DFT results

orthorhombic Mo2 Ta1 (space group Fmmm), biaxially strained by -0.75% in the (001) plane / MACE-MPA-0 (machine-learned potential) / atomic volume 16.4 Å^3/atom